* (110) tetragonal Ta5W surface in P4/mmm, No. 123, film thickness 6.9 Å: HISS density of states within about 0.2 eV of the Fermi level 0.892 states/eV per atom
* tetragonal Cu2SmSn2 in P4/nmm, No. 129: mTASK density of states within about 0.2 eV of the Fermi level 1.266 states/eV per atom, spin polarisation near the Fermi level 67.06 %, largest spin moment on one atom 5.505 μB
* (11-20) hexagonal CuGaMn surface in P-6m2, No. 187, film thickness 10.2 Å: DFT (r2SCAN) density of states within about 0.2 eV of the Fermi level 0.504 states/eV per atom, spin polarisation near the Fermi level -42.55 %, largest spin moment on one atom 3.841 μB
* Fe2PdNi6 in C2/m, (001) surface, 21.4 Å film: DFT-LDA density of states within about 0.2 eV of the Fermi level 1.178 states/eV per atom, spin polarisation near the Fermi level -72.21 %, largest spin moment on one atom 2.841 μB
* (11-20) rhombohedral AgRu surface in R-3m, No. 166, film thickness 8.1 Å: DFT-LDA density of states within about 0.2 eV of the Fermi level 1.350 states/eV per atom
* (001) orthorhombic Ge2YZn2 surface in Cmcm, No. 63, film thickness 7.9 Å: HISS density of states within about 0.2 eV of the Fermi level 0.389 states/eV per atom
* (010) orthorhombic AlCaNi surface in Pbcm, No. 57, film thickness 3.7 Å: vdW-DF2 density of states within about 0.2 eV of the Fermi level 0.730 states/eV per atom
* (001) tetragonal Ga2Pt4Sr surface in P42/mnm, No. 136, film thickness 10.0 Å: DFT (PBEsol) (remark: doubtful) density of states within about 0.2 eV of the Fermi level 0.394 states/eV per atom
* monoclinic Al2La2Pd in C2/m, No. 12: r2SCAN+SOC density of states within about 0.2 eV of the Fermi level 0.743 states/eV per atom
* (001) monoclinic Ba2Bi4Mg2Sc surface in C2/m, No. 12, film thickness 21.6 Å: r2SCAN+SOC density of states within about 0.2 eV of the Fermi level 0.227 states/eV per atom
* (11-20) hexagonal BaPPd surface in P63/mmc, No. 194, film thickness 6.2 Å: HISS+SOC density of states within about 0.2 eV of the Fermi level 0.451 states/eV per atom
* (0001) hexagonal Au2Sb surface in P63/mmc, No. 194, film thickness 12.8 Å: TM density of states within about 0.2 eV of the Fermi level 0.414 states/eV per atom